crystal, system, theory, remark, result
bare (0001)-oriented β-Si3N4 surface, "surface N atom (bonded to 2 Si, and to Si of the adsorbate; 0.2 Å below the adsorbate-free surface's top heavy atom) beside reacted SiHMe3 (split into C2H7Si (on N and Si) and CH3 (on Si)), coverage 0.67 per nm²", HSE06 ΔSCF on r2SCAN+rVV10 geometries, "its lab check passed, but had no case like this; the surface is metastable, as it has a lower form; other products may be lower", "core-level N 1s binding energy (from the vacuum level of the adsorbate-free surface, calibrated to one measured line) 403.46 eV; core-level N 1s binding-energy shift (relative to the substrate's own line) 0.80 eV"
"hydroxylated (-111) surface of monoclinic HfO2 (2.3 terminal OH/nm², 2.3 bridging OH/nm², 2.3 H2O/nm²)", "N atom (in C6H19HfN3; bonded to 2 C and Hf, and to Hf of the surface) of reacted Hf(NMe2)4 (split into C6H19HfN3 (with H from the slab, on Hf and O) and C2H7N (with H from the slab, with no bond to the surface)), coverage 0.76 per nm²", PBEsol ΔSCF on r2SCAN+rVV10 geometries, "its lab check passed, but had no case like this; other products may be lower", "core-level N 1s binding energy (from the vacuum level of the adsorbate-free surface, calibrated to one measured line) 402.96 eV"